Simulation summary

compound & system & method & remark & spin density integrated over the atom's Voronoi cell [electrons] \\
\hline
Si & defect pair of substitutional N and substitutional Au, charge 0, spin 1, about C3v symmetry, nucleus: Si with 4 Si at 2.35 to 2.36 Å, 7.7 Å from the atom with the most spin, mean of 6 alike & PBEsol on HSE06 geometries & the ground state is unsure & 0.018 \\